gaseous MoMeCl2⁺, cation of: dichloro(methyl)molybdenum
functional: ωB97M-V//ωB97X-D3(BJ)
spin multiplicity of the ground state: 3

gaseous [CoBr2]2
functional: ωB97M-V//PBE0-D3(BJ)
remark: spin-contaminated; a ground state's spin is unsure
ground-state spin multiplicity: 1

gaseous IrCp(PMe3), name: (cyclopentadienyl)(trimethylphosphine)iridium
functional: ωB97M-V//ωB97X-D3(BJ)
spin multiplicity of the ground state: 3

gaseous Ta(SH)4⁺, cation of: tetrakis(sulfanyl)tantalum
functional: ωB97M-V//ωB97X-D3(BJ)
spin multiplicity of the ground state: 1

gaseous TaBr4
functional: ωB97M-V//ωB97X-D3(BJ)
ground-state spin multiplicity: 2

gaseous GaO2⁺, cation of: gallium dioxide
functional: ωB97M-V//ωB97X-D3(BJ)
remark: a ground state's spin is unsure
spin multiplicity of the ground state: 3

gaseous AlMePh⁻, anion of: methyl(phenyl)aluminium
functional: ωB97M-V//ωB97X-D3(BJ)
spin multiplicity of the ground state: 1

gaseous As(NH2)⁺, cation of: amidoarsenic
functional: ωB97M-V//ωB97X-D3(BJ)
spin multiplicity of the ground state: 2

gaseous PtF⁻, anion of: platinum monofluoride
functional: ωB97M-V//ωB97X-D3(BJ)
spin multiplicity of the ground state: 1

gaseous ReF3⁻, anion of: rhenium trifluoride
functional: ωB97M-V//ωB97X-D3(BJ)
spin multiplicity of the ground state: 4

gaseous AsEt2⁺, cation of: diethylarsenic
functional: ωB97M-V//ωB97X-D3(BJ)
spin multiplicity of the ground state: 1

gaseous PdF3⁺, cation of: palladium trifluoride
functional: ωB97M-V//ωB97X-D3(BJ)
remark: a ground state's spin is unsure
spin multiplicity of the ground state: 1

gaseous NiCl2(NHMe2)⁺, in loosely held pieces, cation of: dichloro(dimethylamine)nickel
functional: ωB97M-V//ωB97X-D3(BJ)
remark: a ground state's spin is unsure
spin multiplicity of the ground state: 4

gaseous Ir(PMe3)⁺, cation of: (trimethylphosphine)iridium
functional: ωB97M-V//ωB97X-D3(BJ)
spin multiplicity of the ground state: 3

gaseous MoF2(NH2)⁺, cation of: amidodifluoromolybdenum
functional: ωB97M-V//ωB97X-D3(BJ)
spin multiplicity of the ground state: 3

gaseous RuCl3(NH2)⁻, anion of: amidotrichlororuthenium
functional: ωB97M-V//ωB97X-D3(BJ)
remark: a ground state's spin is unsure
spin multiplicity of the ground state: 4